Computed values

Compound  Symmetry  Theory  Permittivity at 633 nm (ε1)  Permittivity at 633 nm (ε2)
Ti4ON3  Pm-3m, no. 221  r2SCAN  -13  3.5
PdCd2In  P63/mmc  r2SCAN  -9.7  31
MgRhAu  Cm  r2SCAN  -3.8  16
intermetallic LaAgAu  P-6m2, no. 187  r2SCAN  -7.7  7.8
intermetallic Ti2Pt2Au  P4/mbm, no. 127  r2SCAN  0.69  22
molybdenum rhodium phosphide (MoRhP)  P-62m, no. 189  r2SCAN  -1.7  26
intermetallic Hf2Mn2Al  P4/mbm, no. 127  r2SCAN  -0.91  23
BaCuAl2  R3m  r2SCAN  1.3  14